First-principles data

Compound & Theory & Remark & Harmonic free energy of adsorption at 10 Pa and 200 °C [eV] & Harmonic free energy of adsorption at 10 Pa and 300 °C [eV] & Harmonic free energy of adsorption at 10 Pa and 400 °C [eV] \\
\hline
MoO2Br adsorbed on Mo(110) & optB88-vdW//rev-vdW-DF2 & the same calculation in rev-vdW-DF2 missed its lab check on binding energies; some starts fell apart, so it may be short-lived & -4.11 & -3.81 & -3.51 \\
CH3F adsorbed on N/Ti-terminated TiN(100) & optB88-vdW//rev-vdW-DF2 & the same calculation in rev-vdW-DF2 missed its lab check on binding energies & 0.62 & 0.82 & 1.03 \\